First-principles data

When Si2GeSn (space group Ama2) is calculated with PET-OMAD-S (machine-learned potential), the θ_D^el is 311.4 K.
When tetragonal Nb2VC2 (space group P4/mbm) is calculated with r2SCAN meta-GGA, the θ_D^el is 667.8 K.
We ran GGA-PBEsol on monoclinic Mg2ZnN2 (space group C2/m) and found that its θ_D^el is 482.6 K.
We ran GGA-PBEsol on orthorhombic Sc6PtCu5 (space group Cmmm) and found that its θ_D^el is 342.0 K.
We ran GGA-PBEsol on tetragonal MoNi2 (space group I4/mmm) and found that its θ_D^el is 480.0 K.
We ran r2SCAN meta-GGA on tetragonal ordered FeSi0.5Ge0.5 (space group P4/mmm) and found that its θ_D^el is 491.2 K.
We ran GGA-PBEsol on trigonal ordered Cs1.5Rb0.5NaAs (space group P3m1) and found that its θ_D^el is 138.8 K.
When orthorhombic ordered In0.25Al0.75P (space group Pmm2) is calculated with r2SCAN meta-GGA, the θ_D^el is 466.1 K.